First-principles data

## Bi1 Sb2 Sc1 Te6, 2D slab
LDA results
remark: doubtful
valence band maximum below the vacuum level: 5.06 eV

## Co4Al3Ga [Im-3m]
PBE results
electronic density of states near the Fermi level (within about 0.4 eV): 0.482 states/eV per atom
shear modulus (VRH average): 101.4 GPa
VRH Young's modulus: 256.1 GPa
highest Γ-point phonon frequency of the simulation cell: 373.9 cm-1
mixing energy relative to CoGa and CoAl in the Pm-3m structure: -0.199 meV per atom
Poisson's ratio from the Hill-averaged bulk and shear moduli: 0.263